## bare (100) face of Si with tilted dimers in p(2×2) periodicity, one impact of a neutral 35 eV Ar atom, incident along the normal, on a line that passes 1.79 Å from Si at the top and 0.84 Å from Si 1.4 Å below the top, slab at 0 K, depths below the host's highest atom, negative above it
r2SCAN molecular dynamics results
remark: one trajectory, not a mean
shortest projectile–atom distance in the 31.9 fs snapshot: 1.62 Å
shortest projectile–atom distance in the 33.2 fs snapshot: 1.64 Å
shortest projectile–atom distance in the 81.6 fs snapshot: 2.42 Å
shortest projectile–atom distance in the 210.7 fs snapshot: 3.03 Å
shortest projectile–atom distance in the 303.7 fs snapshot: 3.58 Å
shortest projectile–atom distance in the 387.7 fs snapshot: 4.18 Å

## clean (100)-oriented tungsten surface, one impact of a neutral 25 eV He atom, incident along the normal, on a line that passes 0.77 Å from W at the top and 1.23 Å from W 1.5 Å below the top, slab at 0 K, depths below the host's highest atom, negative above it
r2SCAN molecular dynamics results
remark: one trajectory, not a mean
shortest projectile–atom distance in the 37.8 fs snapshot: 3.56 Å